CdPbHg4Zn2Te8 (space group Cm); r²SCAN; directionally averaged hole effective mass (harmonic mean) 0.234 m_0
lead nickel fluoride (PbNi₂F₆) (space group P3̄1m); MS-PBEl; directionally averaged hole effective mass (harmonic mean) 2.237 m_0; largest atomic spin magnetic moment 1.752 Bohr magnetons
Hf6PbAs2 (space group P3); MACE-MPA-0 (machine-learned potential); formation energy from the elements -0.47 eV atom⁻¹
lanthanum lutetium copper oxide (LaLuCu₂O₄) (space group P3̄m1); GAM; VRH shear modulus G 30.31 GPa; polycrystalline Young's modulus (Hill) 82.74 GPa; second-order elastic constant C11 156.0 GPa; second-order elastic constant C12 59.45 GPa; second-order elastic constant C13 71.57 GPa
tantalum molybdenum silicide (TaMoSi) (space group Pnma); HLE17; DOS within ~0.4 eV of EF 0.712 states/eV per atom
Ni₂Y₂CGe₂ (space group C2/m), at 12 GPa; PET-MAD-S 1.6 (machine-learned potential); average volume per atom 14.8 Å3/atom
Mn-Ni-Co-Pt compound MnNi₃Co₃Pt (space group P4mm); HSE06 (remark: doubtful: the cell isn't fully relaxed); DOS within ~0.2 eV of EF 0.244 states/eV per atom; spin polarization P close to the Fermi level -24.48 %; largest atomic spin magnetic moment 4.175 Bohr magnetons
ScGe2 (space group Cmcm), -2.4% biaxial strain in the (001) plane; PET-OMAD-S (machine-learned potential); average volume per atom 17.2 Å3/atom
Mn4HgGaC2 (space group P-6m2), spins ferromagnetic; RPA@PBEsol (remark: doubtful: it includes the strain energy of another functional's geometry); formation energy from the elements -0.08 eV atom⁻¹
Al₂GaB₅N₈ (space group P3m1); r2SCAN+D3(BJ); lattice parameter a 2.729 Å; c 26.91 Å; calculated density 2.773 g/cm^3; average nearest-neighbor distance 1.612 Å
RhTeBr (space group C2/m); HSE06+D3(BJ); calculated Eg 1.46 eV
manganese iron germanide (Mn₂FeGe₃) (space group Cmmm); LDA; formation energy from the elements -0.18 eV atom⁻¹
cesium hexafluoroiodate(V) (space group R3̄m); r²SCAN (remark: doubtful); conduction-band effective mass 2.21 m_0
MnIr2Ge (space group Fm-3m); WC; average volume per atom 14.0 Å3/atom
cesium beryllium iodide (CsBe₂I₅) (space group C2); PET-OMat-S (machine-learned potential); VRH shear modulus G 4.77 GPa; polycrystalline Young's modulus (Hill) 11.78 GPa; ν (Hill average) 0.234; longitudinal wave velocity of the polycrystalline aggregate 1.861 km/s; polycrystalline transverse sound velocity 1.096 km/s; θD from the mean sound velocity 104.8 K
Ni-Ag-Pd-Al compound NiAgPd₃Al (space group P6̄m2); GGA-PBEsol; calculated density 9.963 g/cm^3; average nearest-neighbor distance 2.526 Å; lattice parameter a 4.342 Å; c 5.234 Å; average nearest-neighbor distance at the 11-coordinate Ag site 2.709 Å
palladium indium fluoride (PdIn₂F₅) (space group P4/mmm), +1% biaxial strain in the (001) plane; GGA-PBEsol; average volume per atom 18.6 Å3/atom
strontium cadmium fluoride (SrCdF₄) (space group I4₁/a); SOGGA (remark: doubtful: it includes the strain energy of another functional's geometry); formation energy from the elements -3.00 eV atom⁻¹
iron palladium sulfide (FePdS₂) (space group P6̄m2); LDA (remark: doubtful); average volume per atom 14.2 Å3/atom
Co-Ga compound Co₄Ga (space group I4/m), no spin; LDA (remark: doubtful: it includes the strain energy of another functional's geometry); E − E(FM start) 20.13 meV per Co atom
Cu-Ni-Al compound Cu₂NiAl₃ (space group P4/mmm); HSE06 (remark: doubtful: it includes the strain energy of another functional's geometry); formation energy from the elements -0.39 eV atom⁻¹
Mn-Rh-In compound MnRh₂In (space group P4/mmm), +1% biaxial strain in the (001) plane; rMS-RPBEl; DOS within ~0.2 eV of EF 0.587 states/eV per atom; mean carrier speed at the Fermi energy 3.120 10⁵ m/s; spin polarization P close to the Fermi level 58.68 %; largest atomic spin magnetic moment 3.932 Bohr magnetons
AlScAg₂STe₃ (space group P1); HSE06; calculated minimum direct energy gap 2.478 eV; directionally averaged hole effective mass (harmonic mean) 0.703 m_0
Fe4B3 (space group C2/c), +3% shear strain between [001] and [010]; GGA-PBEsol; magnetization M 0.88 μB per atom
zirconium disilicide (space group Cmcm), -1% biaxial strain in the (010) plane; r²SCAN; longest Si–X distance (X = first-shell neighbor) 2.984 Å; strain perpendicular to the (010) plane 0.785 %
Pb₄HgSSe₄ (space group R3m); PET-MAD-S 1.6 (machine-learned potential); average volume per atom 36.3 Å3/atom
praseodymium nickel silicide (PrNiSi) (space group P4/nmm); PET-OMat-S (machine-learned potential); wavenumber of the lowest-lying optical phonon at the Brillouin zone centre (negative if imaginary) 100.0 1/cm
titanium indium arsenide (Ti₄InAs₃) (space group P6₃/mmc); GGA-PBEsol; calculated Eg 0.00 eV
molybdenum vanadium platinum selenide (MoVPt₂Se₈) (space group P2); r2SCAN+rVV10 (remark: doubtful); magnetization M 0.08 μB per atom
hafnium zirconium tungsten selenide (HfZrWSe₆) (space group P312); r2SCAN+rVV10; formation energy from the elements -1.07 eV atom⁻¹
RuCo4Ga3 (space group P4/mmm); SOGGA11 (remark: doubtful); magnetization M 0.12 μB per atom
Ti₄Mg₂CN (space group P3̄m1); r²SCAN; DOS within ~0.2 eV of EF 0.598 states/eV per atom